DFT results

| Crystal | Case | Method | Remark | Result |
|---|---|---|---|---|
| gas-phase abstraction Rh(EtCp)(chd) + OH → Rh(cyclo[C(CH2CH2)CHCHCHCH])(chd) + H2O | chd: 1,3-cyclohexadiene | ωB97X-D3(BJ) | - | length of the reacting C–H bond in the first reactant 1.10 Å; first-reactant Mayer bond order for the C–H bond that undergoes reaction 0.97; Hirshfeld charge q_Rh in reactant 1 0.33 e; reaction-centre C charge in the first reactant by Hirshfeld partitioning -0.12 e |
| otherwise H-covered Ge(110) | reaction Ga(C2H5)3(g) → Ga(C2H5)2* + C2H5* (dissociative adsorption) at two bonded surface atoms (bare Ge and bare Ge), 1.36 nm² cell | RPBE//r²SCAN+rVV10 | r2SCAN+rVV10 missed its lab check on barriers; a lower path may exist | surface reaction barrier from the adsorbed reactant, E_act 0.27 eV; E_TS relative to separated reactants 0.56 eV; reverse activation barrier E_a(rev) 1.23 eV; overall energy barrier (largest rise from any state to a later one) 0.56 eV |
| heterobilayer of antiparallel GaSe-type AlS stacked on HfS2 in the AbC AccA configuration | stacking sequence read from the bottom up, capital letters denote anions, lattice-matched by strain | rev-vdW-DF2 | not checked against measurements | computed electronic band gap 0.96 eV |
| Mo(acac)3* ⟶ Mo(CH3C(O)CC(CH3)O)(acac)2* + H* over Mo(110) at a precoverage of 11.4 Si nm⁻² | 1.75 nm² cell, acac: acetylacetonate | rev-vdW-DF2 | - | r(C···H) of the scissile bond in the transition structure 1.62 Å; magnitude of the TS imaginary frequency with the slab atoms held fixed 1193 cm^-1; Bader charge on the adsorbate in the transition state (net) -1.75 e; ZPE difference between transition state and initial state -0.18 eV |